First-principles data

crystal  symmetry  case  theory  theoretical min. direct gap [eV]  measured
BaAl2HfO6  Imm2  -  HSE06@PBE  5.680  -
PbCsBr2I  P4/mmm  +1.6% equibiaxial strain in (100)  GW (G0W0@PBE)  2.142  -
Mo4S5SeTe2  Cm  -1.5% equibiaxial strain in (100)  PBE0@PBE  2.083  -
InGaO3  R3c  (0001) biaxial strain, ε∥ = +3%, ε⊥ = 0  PBE  1.057  unstrained InGaO3 (β-Ga2O3 type, C2/m): band gap 3.3 eV (approximate)